Simulation summary

ωB97M-V/SMD//B3LYP-D4 predicts that the third transition state in the aqueous cleavage of the Si-N bond of Si(NHSiH3)F2-NHSiH3 (a cluster model of silicon nitride) by H3PO4 (3 further explicit waters, etchant at 1 mol/L, associative path; at this point: Si-N breaks) has a Wiberg bond index (WBI) for the Si-N bond to the departing group of 0.10, an IAO charge on the central Si atom of 1.99 e and a charge of the departing N atom in the intrinsic atomic orbital basis of -1.01 e.
PBEsol (partly with r2SCAN force constants) + T-matrix and Boltzmann transport gives Zn-site Ti (Ti_Zn) in ZnInGaO₄ [R3m, rhombohedral] (ordered structure, +2 charge state, defect concentration 1×10²⁰ cm⁻³, electron-phonon scattering neglected) (remark: the same calculation in r2SCAN missed its lab check on dopants that give free carriers; the real, disordered material conducts heat much less well) a mean rate of pure mass-difference scattering of phonons by defects at 0.5 THz of 0.00040 ns⁻¹, a mean rate of pure mass-difference scattering of phonons by defects at 1 THz of 0.0067 ns⁻¹, a mean rate of pure mass-difference scattering of phonons by defects at 1.5 THz of 0.036 ns⁻¹, a mean rate of pure mass-difference scattering of phonons by defects at 2 THz of 0.16 ns⁻¹, a mean rate of pure mass-difference scattering of phonons by defects at 3 THz of 2.5 ns⁻¹ and a mean rate of pure mass-difference scattering of phonons by defects at 4 THz of 7.2 ns⁻¹.
PBEsol + Boltzmann transport with a constant mean free path predicts that Pd3Bi2S2 [C2/m] (r2SCAN structure, axes c < b < a) (remark: not checked against measurements) has a transverse orbital magnetoresistance ratio averaged over three axes for field times mean free path of 100 T nm of 1.7 %, a transverse orbital magnetoresistance ratio averaged over three axes for field times mean free path of 1000 T nm of 49 %, an orbital LMR at B × MFP = 100 T nm (mean of three axes) of 0.80 % and an orbital LMR at B × MFP = 1000 T nm (mean of three axes) of 16 %.
ωB97M-V with measured sublimation enthalpies gives the reaction 2 Al(CH3)3(g) + 5 MoO2I2(g) → Mo(s) + 4 MoOI2(g) + 2 AlI(g) + 6 CO(g) + 9 H2(g) (remark: this method missed its lab check) a ΔH(298 K) of reaction of 12.25 eV.
DFT (r2SCAN) predicts that wz-ZnO (ε_biax = 0%, (0001) film, single ferroelectric domain) (remark: not checked against measurements; may be wrong, to judge by measurements) has an effective d33 of a film clamped by its substrate, along the film normal of 5.70 pm/V.
B3LYP-D4/C-PCM with no outer waters gives [ZnF(H₂O)₅]⁺ in aqueous solution (octahedrally coordinated, singlet spin state) a max. harmonic vib. freq. of 3830 1/cm.
detailed balance with unit sticking on rev-vdW-DF2 predicts that SiBr₃N(CH₃)₂ adsorbed on Si-terminated t-MoSi₂(112) (remark: this method missed its lab check on binding energies) has a log10 of the desorption rate constant in s⁻¹ at 200 °C of 8.8, a log10 of the desorption rate constant in s⁻¹ at 300 °C of 10.5 and a log10 of the desorption rate constant in s⁻¹ at 400 °C of 11.7.
hybrid DFT (HSE06) predicts that a single-atom Au adsorbate on free-standing puckered GeS monolayer (remark: such sites, shapes and spins missed their lab check) has a height of the Au atom above the outermost atomic plane (q = 0) of 1.22 Å, a q_Bader(Au), charge state 0 of -0.22 e, a total magnetic moment (spin only) in charge state -1 of 0.0 Bohr magnetons, a shortest Au–Ge bond length, charge state -1 of 2.53 Å, a height of the Au atom above the outermost atomic plane (q = -1) of 1.35 Å and a q_Bader(Au), charge state -1 of -0.43 e.